* Na2Ca3B5O8(SO4)2(OH)2Cl (C2/c): r2SCAN meta-GGA one-dimensional r.m.s. amplitude of vibration of oxygen atoms at 0 K 0.060 Å
* trigonal bismuth aluminum iridium oxide BiAlIrO6 (P-31c), at 300 K: r2SCAN meta-GGA phonon thermal conductivity 4.5 W/m·K, isotopically pure κph 4.6 W/m·K, lattice thermal conductivity κL for 100 nm grains 3.5 W/m·K, lattice thermal diffusivity (D_lat) 1.8 mm²/s, isochoric heat capacity Cv 2.56 MJ/(m³ K), heat-capacity-weighted mean anharmonic linewidth relative to frequency (%) 1.4
* half-Heusler ScNiSb (F-43m): r2SCAN meta-GGA largest component of the Pockels tensor 1.55 pm/V, max. electro-optic FOM (n³r) 105 pm/V, maximum n³r/ε with ε along the applied field 5.09 pm/V, refr. index 4.076
* B2S2O9 (C2): r2SCAN+rVV10 F_vib(50 K) 118 meV per atom, F_vib(100 K) 117 meV per atom, F_vib(200 K) 112 meV per atom, F_vib(298 K) 103 meV per atom, F_vib(600 K) 48 meV per atom, F_vib(1000 K) -72 meV per atom